{"compound": "SiOCH, modeled as methylated amorphous SiO₂ with 2.8 Si-CH₃ and 1.4 OH per nm²", "system": "reaction O-[C3H9Si]* + Si(OH)(OtBu)3 → O-Si(OtBu)3* + [C3H9Si]OH (Si(OH)(OtBu)3 = tris(tert-butoxy)(hydroxy)silane) at a full inhibitor layer of (dimethylamino)trimethylsilane (bound by SiMe3(NMe2) + H* → SiC3H9* + C2H7N; 0.7 per nm²), at a gas pressure of 10 Pa, in a 1.45 nm² simulation cell", "method": "transition-state theory on HSE06-D3(BJ)//r2SCAN+rVV10", "remark": "not checked against measurements; a higher saddle may lie on the way; from a constrained structure, not a true saddle; one patch of a glass that a learned potential made; the slab may have a lower form; with estimated vibrations", "log₁₀ of the net reaction rate per surface site (s⁻¹) at 150 °C, side reactions ignored": -33.2, "log₁₀ of the net reaction rate per surface site (s⁻¹) at 250 °C, side reactions ignored": -27.6, "log₁₀ of the net reaction rate per surface site (s⁻¹) at 350 °C, side reactions ignored": -23.7}
{"compound": "bare TiN(100)", "system": "H2 adsorbed on a full inhibitor layer of pivalic acid (bound by tBuCOOH → C5H9O2* + ½ H2; 3.9 per nm²), 1.78 nm² cell", "method": "optB88-vdW//r2SCAN+rVV10", "remark": "r2SCAN+rVV10 missed its lab check on layers' densities and losses; the reference surface relaxed to a lower form", "adsorption energy of the intact molecule, negative when bound [eV]": -0.20}
{"compound": "clean Ru(0001)", "system": "reaction Ru(EtCp)2 → C14H17Ru* + H* (by C-H scission; Ru(EtCp)2 = bis(ethylcyclopentadienyl)ruthenium) at a full inhibitor layer of (dimethylamino)dimethyl(3,3,3-trifluoropropyl)silane (bound by SiMe2(C2H4CF3)(NMe2) → SiC7H15NF3* + ½ H2; 1.9 per nm²), less one molecule per cell,, supercell area of 1.57 nm²", "method": "rev-vdW-DF2//r2SCAN+rVV10", "remark": "not checked against measurements; an unconfirmed saddle", "TS energy relative to separated reactants [eV]": -0.80, "activation energy from the adsorbed state [eV]": 0.57, "change in transition-state energy due to the inhibitor (inhibited − uninhibited, most favorable site on each) [eV]": 1.04}
{"compound": "dimerized Si(100)-(2×1) slab bearing one OH per dimer along one side of the row and one H per dimer along the other", "system": "reaction O-H* + HfCp(NMe2)3 → O-Hf(C5H5)(NMe2)2* + HNMe2 (HfCp(NMe2)3 = (cyclopentadienyl)tris(dimethylamido)hafnium), supercell area of 1.18 nm²", "method": "optB88-vdW//r2SCAN+rVV10", "remark": "r2SCAN+rVV10 missed its lab check on barriers", "activation energy from the adsorbed state [eV]": 0.01, "TS energy relative to separated reactants [eV]": -1.13}
{"compound": "OH-terminated amorphous HfO₂ (6.7 OH nm⁻²)", "system": "reaction O-H* + ZnEt2 → O-ZnEt* + C2H6 (ZnEt2 = diethylzinc) at a full inhibitor layer of butanethiol (bound by BuSH + OH* → C4H9S* + H2O; 3.3 per nm²), less one molecule per cell,, supercell area of 1.19 nm²", "method": "r2SCAN+rVV10", "remark": "not checked against measurements; one patch of a glass that a learned potential made", "TS energy relative to separated reactants [eV]": -0.20, "activation energy from the adsorbed state [eV]": 0.57, "change in transition-state energy due to the inhibitor (inhibited − uninhibited, most favorable site on each) [eV]": 0.25, "adsorbed-product state energy with respect to the isolated reactants [eV]": -2.11, "overall reaction energy, separated reactants to separated products [eV]": -1.71}
{"compound": "bare cubic TaN(100), distorted", "system": "(dimethylamino)trimethylsilane adsorbed, 1.54 nm² cell", "method": "rev-vdW-DF2//r2SCAN+rVV10", "remark": "not checked against measurements; a structure isn't fully relaxed; its electronic state is in doubt; the ideal slab's distortion is peculiar to this cell", "adsorption energy of the intact molecule, negative when bound [eV]": -1.11}
{"compound": "clean W(110)", "system": "WF6 adsorbed on a full inhibitor layer of butanethiol (bound by BuSH → C4H9S* + ½ H2; 6.1 per nm²), supercell area of 1.48 nm²", "method": "r2SCAN+rVV10", "remark": "the adsorbed precursor is ionized, so this holds only at about one per cell", "closest F···H contact, F of the molecule to H of an inhibitor [Å]": 2.41, "elevation of the precursor's W above the highest non-hydrogen atom of the undisturbed layer [Å]": 3.0, "net Bader charge on the adsorbed molecule [e]": -0.51}
{"compound": "a-Si₃N₄ slab terminated by NH₂ (4.3 nm⁻²) and NH (4.3 nm⁻²)", "system": "reaction N-H* + Mn(EtCp)2 → N-Mn(EtCp)* + EtCpH (Mn(EtCp)2 = bis(ethylcyclopentadienyl)manganese), supercell area of 1.16 nm²", "method": "optB88-vdW//r2SCAN+rVV10", "remark": "not checked against measurements; its edge-sharing tetrahedra may be unusually reactive; one patch of a glass that a learned potential made; the slab has a lower form", "desorption energy of the gaseous by-product [eV]": 0.94}
{"compound": "OH-terminated amorphous Al₂O₃ (7.2 OH nm⁻²)", "system": "reaction [C6H5N]H* + ZnEt2 → [C6H5N]ZnEt* + C2H6 (ZnEt2 = diethylzinc) at a full inhibitor layer of aniline (bound by aniline + OH* → C6H6N* + H2O; 4.5 per nm²), less one molecule per cell,, at a gas pressure of 10 Pa, in a 1.11 nm² simulation cell", "method": "transition-state theory on ωB97M-V//r2SCAN+rVV10", "remark": "not checked against measurements; an unconfirmed saddle; crowded by its periodic images; one patch of a glass that a learned potential made; the separated products may be too high; the slab has a lower form; with estimated vibrations", "log₁₀ of the net reaction rate per surface site (s⁻¹) at 150 °C, side reactions ignored": -11.9, "log₁₀ of the net reaction rate per surface site (s⁻¹) at 250 °C, side reactions ignored": -10.0, "log₁₀ of the net reaction rate per surface site (s⁻¹) at 350 °C, side reactions ignored": -8.7}
{"compound": "hydroxylated monoclinic ZrO2(-111), with 4.5 bridging OH per nm², carrying the product of O-H* + MoO2(acac)2 → O-MoO2(acac)* + Hacac", "system": "H2 adsorbed, 1.33 nm² cell, gas at 10 Pa", "method": "transition-state theory on ωB97M-V//r2SCAN+rVV10", "remark": "not checked against measurements", "lg θ_eq for molecular adsorption at 250 °C, with no reactions considered": -7.6}
{"compound": "bare Cu(110)", "system": "MoO2Cl2 adsorbed on a full inhibitor layer of butanethiol (bound by BuSH → C4H9S* + ½ H2; 5.6 per nm²), 1.08 nm² cell", "method": "optB88-vdW//r2SCAN+rVV10", "remark": "not checked against measurements", "adsorption energy of the intact molecule, negative when bound [eV]": -0.50}
{"compound": "hydroxylated hexagonal La2O3(0001), with 10.0 OH per nm²", "system": "reaction O-H* + Hf(NMe2)4 → O-Hf(NMe2)3* + HNMe2 (Hf(NMe2)4 = tetrakis(dimethylamido)hafnium) at a full inhibitor layer of aniline (bound by aniline + OH* → C6H6N* + H2O; 3.3 per nm²), less one molecule per cell,, 1.20 nm² cell, gas at 10 Pa", "method": "transition-state theory on r2SCAN+rVV10", "remark": "not checked against measurements; the slab has a lower form; the surface has many forms, and lower ones may exist; with estimated vibrations", "log₁₀ of the net reaction rate per surface site (s⁻¹) at 150 °C, side reactions ignored": -8.0, "log₁₀ of the net reaction rate per surface site (s⁻¹) at 250 °C, side reactions ignored": -7.6, "log₁₀ of the net reaction rate per surface site (s⁻¹) at 350 °C, side reactions ignored": -7.4}
{"compound": "bare Mo(110)", "system": "reaction [C4H9S]* + ZnEt2 → Et* + [C4H9S]ZnEt* (ZnEt2 = diethylzinc) at a full inhibitor layer of butanethiol (bound by BuSH → C4H9S* + ½ H2; 5.9 per nm²), less one molecule per cell,, 1.54 nm² cell, gas at 10 Pa", "method": "transition-state theory on r2SCAN+rVV10", "remark": "not checked against measurements; from a constrained structure, not a true saddle; the top may be a constrained point on the way into the layer; with estimated vibrations", "log10 of the prefactor of the reaction from the adsorbed state in s⁻¹ at 250 °C": 12.7, "base-10 logarithm of the unimolecular rate constant from the adsorbed state in s⁻¹ at 250 °C": 9.4}
{"compound": "bare Co(0001)", "system": "reaction Mo(PhEt)2 → C16H19Mo* + H* (by C-H scission; Mo(PhEt)2 = bis(ethylbenzene)molybdenum), 1.47 nm² cell", "method": "r2SCAN+rVV10", "remark": "this method missed its lab check on barriers; a higher saddle may lie on the way; a lower path may exist; a structure isn't fully relaxed", "TS energy relative to separated reactants [eV]": -1.56}
{"compound": "(2×1)-reconstructed Si(100), half OH- and half H-terminated with one of each per dimer and every OH on the same side of the row, versus a-SiO₂ with 4.1 OH nm⁻²", "system": "initial uptake of tricarbonyl(trimethylenemethane)ruthenium with no inhibitor, precursor gas at 10 Pa", "method": "transition-state theory on optB88-vdW//r2SCAN+rVV10 (no better than guessing on published processes)", "remark": "r2SCAN+rVV10 missed its lab check on sticking probabilities; first steps on ideal surfaces, not a film's selectivity; one patch of a glass that a learned potential made; the limits are for a further step that takes 1 s or no time; the reference surface relaxed to a lower form; the slab has a lower form; this approach missed its lab check on selectivity", "lower limit of log10 of the uptake rate on hydroxylated Si over that on SiO2 (150 °C)": -6.0, "lower limit of log10 of the uptake rate on hydroxylated Si over that on SiO2 (250 °C)": -7.4, "lower limit of log10 of the uptake rate on hydroxylated Si over that on SiO2 (350 °C)": -7.8, "upper limit of log10 of the uptake rate on hydroxylated Si over that on SiO2 (150 °C)": -4.4, "upper limit of log10 of the uptake rate on hydroxylated Si over that on SiO2 (250 °C)": -1.4, "upper limit of log10 of the uptake rate on hydroxylated Si over that on SiO2 (350 °C)": 1.0}
{"compound": "clean Ir(111)", "system": "(cyclopentadienyl)tris(dimethylamido)hafnium adsorbed, supercell area of 1.02 nm²", "method": "optB88-vdW//r2SCAN+rVV10", "remark": "not checked against measurements; crowded by its periodic images; the adsorbed molecule has a nearly broken bond", "adsorption energy of the intact molecule, negative when bound [eV]": -3.11}